Calculated properties

Crystal	System	Theory	Remark	Zn 2p3/2 BE shift from the substrate signal [eV]
bare wurtzite ZnO(10-10)	surface Zn atom (bonded to 3 O, and to S of the adsorbate; 0.1 Å above the adsorbate-free surface's top heavy atom; Zn-O 1.96 to 2.09 Å, Zn-adsorbate S 2.34 Å) beside reacted H2S (split into SH (on Zn) and H (on O)), coverage 0.75 per nm²	PBEsol ΔSCF on r2SCAN+rVV10 geometries	its lab check passed, but had no case like this; other products may be lower	0.79